Sn4Ge4Se7S5 [No. 1] by r2SCAN meta-GGA (remark: doubtful: it includes the strain energy of another functional's geometry) → ΔH_mix relative to SnGeSe3 (P21/c) and SnGeS3 (P21/c) 5.060 meV per atom